Computed values

B1 RbCl
functional: HSEsol
frequency of the highest optical mode at Γ with LO–TO splitting: 173 cm-1
zone-center LO phonon frequency: 173 cm-1
lab value: zone-centre LO phonon 171 cm⁻¹

xenotime YbPO4
functional: revPBE
remark: the same as without the splitting, since it is a metal in revPBE
frequency of the highest optical mode at Γ with LO–TO splitting: 985 cm-1